Computed values

formula & space group & functional & enthalpy of formation [eV atom⁻¹] \\
\hline
CdAlSbTe & Cc & r2SCAN+rVV10 & -0.34 \\
BaPtSe & Cmcm & hybrid DFT (HSE06) & -1.34 \\